Simulation summary

| Compound | Space group | Case | lab value | Functional | Ionization potential (IP) [eV] |
|---|---|---|---|---|---|
| trigonal CsKBr₂ | P3̄m1, no. 164 | (112̄0) facet, 4.7 Å film | - | PBE+D3(BJ) | 6.13 |
| trigonal Al₂NP | P3m1, no. 156 | (112̄0) facet, 3.4 Å film | - | vdW-DF-C09 | 5.65 |
| rhombohedral InSe | - | two-dimensional crystal, 3 layers | - | PBE+D3(BJ) | 5.48 |
| rhombohedral YAlO₃ | R3̄c, no. 167 | (112̄0) facet, 8.0 Å film | - | PBE | 6.37 |
| rhombohedral BeGePAs | R3m, no. 160 | (112̄0) facet, 7.6 Å film | - | PBE | 5.11 |
| monoclinic CdHfO₃ | C2/m, no. 12 | (001) facet, 14.1 Å film | - | PBE | 6.15 |
| WZ InP | - | (101̄0) facet, 7.1 Å film | InP (F-43m): ionisation energy = 5.7 eV (sum of gap and electron affinity) | HSE06@PBE | 5.52 |
| monoclinic As₂Se₃ | P2₁/c, no. 14 | two-dimensional crystal, 2 layers | - | LDA | 5.30 |